First-principles data

formula  symmetry  theory  bulk elastic modulus [GPa]
CoV11  Immm  PET-OMat-S (machine-learned potential)  180
Cd3PbS3Se  P4/mmm  PET-OMat-S (machine-learned potential)  59